First-principles data

The reaction SnCl4(g) + H* → SnCl3* + HCl(g) (exchange with a surface group; the two bonds swap partners) at a surface Ge atom next to Si on Si(001)-(2×1):H (periodic surface cell, 2.36 nm²) was studied in r²SCAN+rVV10, where its interatomic distance of the newly created Sn-Ge bond in the reaction product equals 2.61 angstrom.